Calculated properties

Formula	System	Theory	Remark	Energetically favored charge state with E<sub>F</sub> at the top of the valence band of monolayer WSe<sub>2</sub> [e]	Equilibrium charge state (E<sub>F</sub> at the 1L-WSe<sub>2</sub> CBM) [e]
W at the Hf site near the interface of a-HfO<sub>2</sub> on ML WSe<sub>2</sub>	a-HfO<sub>2</sub> side, 2.7 Å from interface 1, site with 7 O nearest neighbors	TASK	one site in one model; shallow levels aren't counted	2	0.00